aqueous-phase Si–Br bond breaking induced by the HF2⁻ ion in Si(SiH3)3–Br (model cluster for halogen-etched silicon) (no further explicit waters, etchant at 1 mol/L, associative path) was studied in PBE0-D3(BJ)/SMD//B3LYP-D4 (remark: this method missed its lab check; with so few waters the separated reactants lie too high, so the etchant seems too reactive), where its Gibbs free energy change for forming the intermediate adduct from the separated reactants at 25 °C equals -17.7 kJ mol⁻¹ and its ΔG(separated reactants → product complex) at 25 °C equals -30.1 kJ mol⁻¹.

Within ωB97M-V/C-PCM//B3LYP-D4, the aqueous cleavage of the Mo-O bond of MoO2(OH)-OMoO2OH (a cluster model of MoO3) by F⁻ (3 further explicit waters, etchant at 1 mol/L, a path on which the metal first binds the new group) (remark: this method missed its lab check; includes the metal's uptake of water; the metal may hold too few waters; forms with a further bridge, which can be much lower, were left out) is found to have an intermediate free energy referenced to the free reactants (bond not yet broken, entering group other than water bonded to the metal, 25 °C) of -87.0 kJ mol⁻¹, a free energy of the second transition state (Mo–O bond breaking and hydrogen transfer) with respect to the isolated reactants at 25 °C of -46.9 kJ mol⁻¹ and a ΔG(separated reactants → product complex) at 25 °C of -63.7 kJ mol⁻¹.